{"formula": "Cl-for-Co substitution at the B20 CoSi(001)‖Ru(0001) coincidence interface", "case": "0.96 nm² of interface per solute atom, supercell with 5:15 surface cells, rotation angle 11.6°, in-plane strains in Ru of 2.5% and -1.4%", "xc": "RPBE", "remark": "the same calculation in r2SCAN missed its lab check; an idealized interface, with no sites tried inside the Ru; the interface was relaxed in a higher electronic state; the host has moments that may be an artifact; the conductor would break within itself first", "change in Griffith work of interfacial separation per solute atom (Rice-Wang, negative if embrittling), solute on the ruthenium fracture surface [eV]": -4.84}
{"formula": "Cl substituting for Si at the coincidence interface of B20 CoSi(001) with two sheets of graphene", "case": "one solute atom per 0.77 nm², matched at 4:15 surface cells, rotated by 15°, graphene strained by 0.8% and -3%", "xc": "rev-vdW-DF2", "remark": "the same calculation in r2SCAN missed its lab check; an idealized interface, with no sites tried inside the graphene; the interface was relaxed in a higher electronic state", "Rice-Wang embrittlement energy per solute atom, signed negative for embrittlers and positive for cohesion enhancers, solute ending up on the CoSi fracture surface [eV]": -0.58}
{"formula": "Ru at the coherent Cu(111)–2 ML h-BN interface", "case": "Γ = 1/0.66 atoms/nm², 1:1 interface supercell, twisted by 0°, BN lattice strained 0.7% and 0.7%", "xc": "RPBE+D4", "remark": "the same calculation in r2SCAN missed its lab check; an idealized interface, with no sites tried inside the BN; includes a transfer of charge that parted faces wouldn't have", "Rice-Wang embrittlement energy per solute atom, signed negative for embrittlers and positive for cohesion enhancers, solute ending up on the BN fracture surface [eV]": 4.22}
{"formula": "hafnium at the coincidence-lattice interface between the (001) faces of Mo and TiN", "case": "Γ = 1/0.79 atoms/nm², 8:9 interface supercell, twisted by 45°, TiN lattice strained -0.7% and -0.7%", "xc": "r2SCAN", "remark": "this method missed its lab check; an idealized interface, with no sites tried inside the TiN", "Rice-Wang embrittlement energy per solute atom, signed negative for embrittlers and positive for cohesion enhancers, solute ending up on the TiN fracture surface [eV]": 4.54, "solute effect on work of separation, ΔW_sep per unit area, solute on the TiN cleavage surface [J m-2]": 0.92}